α-cristobalite SiO₂(101) with 4.9 Q³ silanols/nm², surface O atom (bonded to H and Si, and to Al of the adsorbate; donating an H bond to O; level with the adsorbate-free surface's top heavy atom) beside the adsorbed product of the step O-AlMe(OiPr)* + O3 → O-Al(OiPr)(CH2-OOOH)* (earlier: AlMe2(OiPr) monomer binds at O-H and loses Me as CH4), adsorption density 0.61 nm⁻² by r²SCAN ΔSCF on r²SCAN+rVV10 geometries (remark: its lab check passed, but had no case like this; the product may have lower forms) -> core-level O 1s binding energy (from the vacuum level of the adsorbate-free surface, calibrated to one measured line) 539.34 eV, core-level O 1s binding-energy shift (relative to the substrate's own line) 1.36 eV, initial-state part of the O 1s shift (relative to the substrate's own line) 1.28 eV, final-state (screening) part of the O 1s shift (relative to the substrate's own line) 0.08 eV
bare Ru(0001), O atom (bonded to C and Si, and to Ru of the surface) of intact adsorbed SiMe3(OMe), coverage 0.99 per nm² by PBEsol ΔSCF on r²SCAN+rVV10 geometries (remark: its lab check passed, but had no case like this) -> core-level O 1s binding energy (from the Fermi level, calibrated to one measured line) 532.53 eV
Al₂O₃ (amorphous, 7.2 surface OH per nm²), surface O atom (bonded to H and Al, and to Zn of the adsorbate; 0.2 Å below the adsorbate-free surface's top heavy atom) beside reacted ZnEt2 (split into C2H5Zn (on O) and C2H5 (on Al)), adsorption density 0.45 nm⁻² by PBEsol ΔSCF on r²SCAN+rVV10 geometries (remark: its lab check passed, but had no case like this; one small patch, and a learned potential made the glass; the surface is metastable, as it has a lower form; other products may be lower) -> core-level O 1s binding energy (from the vacuum level of the adsorbate-free surface, calibrated to one measured line) 537.16 eV, core-level O 1s binding-energy shift (relative to the substrate's own line) 1.12 eV
HfO₂ (amorphous, 6.7 surface OH per nm²), surface O atom (bonded to H and 2 Hf; donating an H bond to O; 2.6 Å below the surface's top heavy atom) by r²SCAN ΔSCF on r²SCAN+rVV10 geometries (remark: its lab check passed, but had no case like this; one small patch, and a learned potential made the glass) -> core-level O 1s binding energy (from the vacuum level, calibrated to one measured line) 535.39 eV, core-level O 1s binding-energy shift (relative to the substrate's own line) 1.04 eV, initial-state part of the O 1s shift (relative to the substrate's own line) 0.34 eV, final-state (screening) part of the O 1s shift (relative to the substrate's own line) 0.70 eV
amorphous HfO2 between TaN(001) electrodes with 4.8 more O per nm², O atom (bonded to 3 Hf at 2.00 to 2.13 Å; 2.4 Å from the defect's centre; 4.1 Å into the amorphous HfO2 from the electrode's outer plane) at interstitial O (2.2 Å into the amorphous HfO2 from the electrode's outer plane) in a stack by PBEsol ΔSCF on r²SCAN geometries (remark: atoms' shifts narrowly missed their lab check; one small model of the interface; the stack has a lower, rebuilt form; the oxide's binding energies are probably too high) -> core-level O 1s binding energy (from the Fermi level, calibrated to one measured line) 531.24 eV
bare amorphous InGaZnO4, surface O atom (bonded to 2 Zn, and to Si of the adsorbate; 0.1 Å above the adsorbate-free surface's top heavy atom) beside reacted SiH2I2 (split into H2ISi (on O) and I (on Zn)), coverage 0.86 per nm² by r²SCAN ΔSCF on r²SCAN+rVV10 geometries (remark: its lab check passed, but had no case like this; one small patch, and a learned potential made the glass; other products may be lower) -> core-level O 1s binding energy (from the vacuum level of the adsorbate-free surface, calibrated to one measured line) 537.18 eV, core-level O 1s binding-energy shift (relative to the substrate's own line) 1.15 eV, initial-state part of the O 1s shift (relative to the substrate's own line) 0.48 eV, final-state (screening) part of the O 1s shift (relative to the substrate's own line) 0.67 eV
Si(100)-(2×1):H,NH₂ with one of each on every dimer and all NH₂ along the same edge of the row, O atom (in ClMoO2; bonded to Mo; one of 2 alike) of the adsorbed product of the step N-H* + MoO2Cl2 → N-MoO2Cl* + HCl, adsorption density 0.85 nm⁻² by HSE06 ΔSCF on r²SCAN+rVV10 geometries (remark: its lab check passed, but had no case like this; the product may have lower forms; less sure, as electrons probably drifted into a level that the hole pulls down) -> core-level O 1s binding energy (from the vacuum level of the adsorbate-free surface, calibrated to one measured line) 535.10 eV
bare RuAl(110), O atom (bonded to C, and to Al and Ru of the surface) of intact adsorbed HCHO, coverage 1.00 per nm² by PBEsol ΔSCF on r²SCAN+rVV10 geometries (remark: its lab check passed, but had no case like this) -> core-level O 1s binding energy (from the Fermi level, calibrated to one measured line) 531.31 eV
1L WSe₂ covered by amorphous HfO₂, mean line of the regular O atoms inside the amorphous HfO2 in a stack by HSE06 ΔSCF on HSE06+D3(BJ) geometries (remark: one small model of the interface) -> core-level O 1s binding energy (from the valence band maximum of monolayer WSe2, calibrated to one measured line) 529.74 eV
bare monoclinic ZrO2(-111), O atom (bonded to H and C, and to Zr of the surface; donating an H bond to O) of intact adsorbed acetylacetone (enol), coverage 0.75 per nm² by HSE06 ΔSCF on r²SCAN+rVV10 geometries (remark: its lab check passed, but had no case like this; at best metastable, as a reacted form is lower) -> core-level O 1s binding energy (from the vacuum level of the adsorbate-free surface, calibrated to one measured line) 537.82 eV, core-level O 1s binding-energy shift (relative to the substrate's own line) 2.64 eV
bare Cu(111), O atom (in CO; bonded to C) of reacted Cr(CO)6 (split into C5CrO5 (on Cu) and CO (on Cu)), coverage 1.14 per nm² by r²SCAN ΔSCF on r²SCAN+rVV10 geometries (remark: its lab check passed, but had no case like this; other products may be lower) -> core-level O 1s binding energy (from the Fermi level, calibrated to one measured line) 532.68 eV
Ir(111)-(2×2) with 0.25 ML of O in fcc sites, O atom (bonded to C and Si, and to Ir of the surface) of intact adsorbed SiMe3(OMe), adsorption density 0.98 nm⁻² by RPBE ΔSCF on r²SCAN+rVV10 geometries (remark: its lab check passed, but had no case like this; a bond of the surface opens) -> core-level O 1s binding energy (from the Fermi level, calibrated to one measured line) 531.72 eV
gaseous tert-butanol (tBuOH), O atom (bonded to H and C), isolated-molecule calculation by r²SCAN ΔSCF on r²SCAN+rVV10 geometries -> core-level O 1s binding energy (from the vacuum level, calibrated to one measured line) 538.28 eV, core-level O 1s binding-energy shift (relative to O bonded to 2 H in gaseous H2O) -1.62 eV, initial-state part of the O 1s shift (relative to O bonded to 2 H in gaseous H2O) -0.33 eV, final-state (screening) part of the O 1s shift (relative to O bonded to 2 H in gaseous H2O) -1.29 eV
4H-SiC(0001̄) surface with each topmost C atom capped by one H atom, O atom (in OH; bonded to H, and to C of the surface) of reacted atomic O (turned into OH (with H from the slab, on C)), adsorption density 1.02 nm⁻² by HSE06 ΔSCF on r²SCAN+rVV10 geometries (remark: other products may be lower) -> core-level O 1s binding energy (from the vacuum level of the adsorbate-free surface, calibrated to one measured line) 536.02 eV
clean AlN(101̄0) surface, O atom (bonded to C, and to Al of the surface; one of 2 alike) of intact adsorbed CO2, adsorption density 1.08 nm⁻² by r²SCAN ΔSCF on r²SCAN+rVV10 geometries (remark: its lab check passed, but had no case like this) -> core-level O 1s binding energy (from the vacuum level of the adsorbate-free surface, calibrated to one measured line) 537.12 eV